Simulation summary

Diffusion of interstitial nitrogen in Ta [Im-3m] was studied in r²SCAN+rVV10 on rescaled r²SCAN geometries (remark: the same calculation in r2SCAN missed its lab check on diffusivities), where its 3D migration energy barrier Em without zero-point correction equals 1.54 eV and its energy barrier to diffusion in 3D with zero-point vibrational energy from r2SCAN equals 1.50 eV.